* gaseous MoO(CH2CHCHCH2)2: ωB97X-D3(BJ) dipole moment 2.33 D
* gaseous RuO(OH)2F2: ωB97X-D3(BJ) dipole moment 0.53 D
* gaseous Sn(CH3O)2(CH3)2: ωB97X-D3(BJ) dipole moment 1.58 D
* gaseous RhH(SiCl3)Cl(CO)2: ωB97X-D3(BJ) dipole moment 2.49 D